First-principles data

DyB2C2 (P4/mbm), (101) surface, terminated by half a layer of Dy, with BC beneath by r2SCAN meta-GGA → outer atoms move out from slab middle (Dy) -0.19 Å
SrNiC2 (Amm2), (102) surface, terminated by 2 C, with Sr beneath, from the bulk band edges by r2SCAN meta-GGA → electron affinity 2.56 eV
Mg2Ti3O8 (P6_3mc), H(i) defect, at the allowed chemical potentials that minimize its formation energy by r²SCAN with HSE06 band edges (remark: further charges may be stable) → formation energy with Fermi level in mid gap -0.78 eV
Mg2CdZnO4 (I-42m), Al(Mg) defect, at the allowed chemical potentials that minimize its formation energy by r²SCAN with HSE06 band edges (remark: further charges may be stable) → formation energy with Fermi level in mid gap -1.02 eV
MgNb2S4 (Pnnm), (130) surface, ending in S over S and 2 Nb, from the bulk band edges by r2SCAN meta-GGA → ionization potential 4.65 eV
monoclinic dibarium magnesium disilicate, (010) surface, terminated by 2 Ba, with 2 O beneath, from the bulk band edges by r2SCAN meta-GGA → ionization potential 4.15 eV
Na2TmWO4(PO4) (Ibca), (011) surface, Na-terminated, with Tm beneath, from the bulk band edges by HSE06 hybrid DFT (remark: 4f levels left out) → electron affinity 0.71 eV
beta-tantalum heminitride, Al as a dilute alloying solute by r2SCAN meta-GGA (remark: it replaces Ta) → heat of solution at saturation 1.74 eV, change of volume -2.0 Å³ per solute atom
ferroelectric LiTaO3 (R3c), interstitial N by HSE06 hybrid DFT → transition level above valence band (+5/+4) 1.24 eV, transition level below conduction band (+5/+4) 4.17 eV, transition level above valence band (+4/+3) 1.67 eV, transition level below conduction band (+4/+3) 3.73 eV, transition level above valence band (+3/+2) 2.36 eV, transition level below conduction band (+3/+2) 3.05 eV
Co2Mn0.25Zr0.75Sn (Fm-3m), disordered solid solution by r2SCAN meta-GGA → formation energy -0.30 eV per atom
CuNbO3 (C2/m), V(O) defect, 4i position, fractional coordinates 0.13, 0, 0.44 by r²SCAN with HSE06 band edges (remark: further charges may be stable) → transition level above valence band (+2/0) 1.51 eV, transition level below conduction band (+2/0) 0.70 eV
olivine-type Ca2GeS4, (010) surface, terminated by half a layer of Ca, with S beneath, from the bulk band edges by r²SCAN+rVV10 → ionization potential 5.49 eV
Y3Cu4Ge4 (Immm), Mg as a dilute alloying solute by r2SCAN meta-GGA (remark: it replaces Cu; with a chemical potential of -0.33 eV for the replaced atom) → heat of solution from its element -0.09 eV
CsNaTe (P4/nmm), I on Te's site by DD-RSH-CAM → transition level above valence band (+1/0) 3.76 eV, transition level below conduction band (+1/0) 0.06 eV
CaFe2O4-type strontium indium oxide, V(O) defect, 4c position, (x, y, z) = (0.48, 0.25, 0.28), growth chemical potentials minimizing the defect's E_form by r²SCAN with HSE06 band edges (remark: further charges may be stable) → formation energy with Fermi level at valence band top (charge +2) -3.88 eV, formation energy with Fermi level at valence band top (charge +1) -1.34 eV, formation energy with Fermi level at valence band top (charge 0) 1.41 eV
CaV2O6 (calcium metavanadate) (C2/m), vanadium-on-calcium antisite defect by HSE06 hybrid DFT → transition level above valence band (0/-1) 3.71 eV, transition level below conduction band (0/-1) 0.80 eV
cubic BaTiO3 (Pm-3m), (110) surface, ending in half a plane of O over BaTiO, from the bulk band edges by HSE06 hybrid DFT → ionization potential 6.92 eV
Ba3ZnPtO6 (R-3c), Li(Zn) defect, at the allowed chemical potentials that minimize its formation energy by r²SCAN with HSE06 band edges → formation energy with Fermi level at valence band top (charge 0) 0.03 eV, formation energy with Fermi level at valence band top (charge -1) 1.02 eV
Ba3Mn1.5V0.5O8 (R-3m), disordered solid solution by r²SCAN+U → formation energy -2.61 eV per atom
TbAuGe (P6_3mc), (10-12) surface, terminated by half a layer of Au, with Ge beneath by r2SCAN meta-GGA → work function 4.27 eV
Ag4Cu3F10 (I4/mmm), (001) surface, AgF-terminated, with CuF2 and Ag beneath by r2SCAN meta-GGA → work function 4.63 eV
Sc3FeSi3 (C2/m), (001) surface, ScSi-terminated, with Sc beneath by r2SCAN meta-GGA → surface energy 1.49 J/m²
Y5Sb3 (P6_3/mcm), (0001) surface, terminated by half a layer of Y, with Y3Sb3 beneath by r²SCAN+rVV10 → outer atoms move out from slab middle (Y) -0.03 Å
ordered Hf0.5Zr0.5O2 (Pc), nearest-neighbor Sc(Hf)–W(Hf) pair, chemically ordered alloy by HSE06 hybrid DFT (remark: the host may rearrange around Sc_Hf(+1)) → binding energy (positive if they attract) (Fermi level at the host's own trapped hole's level) 0.01 eV